First-principles data

K3NbSe2Te2(110) surface (Fmm2), d_slab = 8.1 Å by PET-OMat-S (machine-learned potential) => surface energy 0.14 J/m2
barium aluminum titanium oxide (BaAl2Ti2O8) (P-3), (10-11) surface plane, d_slab = 12.3 Å by HSEsol+SOC (remark: doubtful: it includes the strain energy of another functional's geometry) => surface energy 0.83 J/m2
strontium lanthanum copper arsenide (SrLaCu2As2) (P-3m1), (11-20) surface plane, d_slab = 6.2 Å by SG4 (remark: doubtful: it includes the strain energy of another functional's geometry) => surface energy 1.17 J/m2
intermetallic CaIrSn(100) surface (P4/nmm), d_slab = 6.6 Å by DFT (PBEsol) => surface energy 0.97 J/m2
CoSb2O6 (P-31m), (11-20) surface, 10.4 Å film by MACE-MPA-0 (machine-learned potential) (remark: not the ground state) => surface energy 1.06 J/m2
intermetallic Fe4Co3PtNi2(110) surface (P4mm), d_slab = 8.0 Å by MACE-MPA-0 (machine-learned potential) => surface energy 2.13 J/m2
CSi7 (C2/m), (100) surface, 3.7 Å film by HSE06 hybrid DFT (remark: doubtful: it includes the strain energy of another functional's geometry) => surface energy 0.49 J/m2
CrRu5Si4 (P4/mmm), (101) surface, 8.5 Å film by PET-OMat-S (machine-learned potential) (remark: not the ground state) => surface energy 2.55 J/m2
intermetallic CaRhBi2(101) surface (P4/nmm), d_slab = 8.2 Å by r2SCAN+D3(BJ)+SOC (remark: doubtful: it includes the strain energy of another functional's geometry) => surface energy 0.65 J/m2
intermetallic ZrTiMoPd(110) surface (F-43m), d_slab = 6.8 Å by EAM (force field) => surface energy 1.65 J/m2
intermetallic PtAuAgZn(110) surface (P4mm), d_slab = 6.1 Å by r2SCAN meta-GGA => surface energy 1.32 J/m2
Pd6Ge2Sb(10-10) surface (P-62m), d_slab = 18.5 Å by r2SCAN+SOC (remark: doubtful: it includes the strain energy of another functional's geometry) => surface energy 1.34 J/m2